crystal, symmetry, functional, result
Na2AlBS4, "C2, monoclinic", hybrid DFT (HSE06), calculated band-gap energy 4.8 eV
LaCBr, C2/m, DFT (r2SCAN), transport spin polarization (negative if minority spins dominate) 0.0 %; minimum plasma energy ħω_p over all directions 0.25 eV; intraband plasma frequency maximised over crystal directions 4.19 eV; resistivity–MFP product 31.2 10⁻¹⁶ Ω m²; resistivity–mean free path product along the most favorable axis 16.7 10⁻¹⁶ Ω m²; √⟨v_F²⟩ 4.70 10⁵ m/s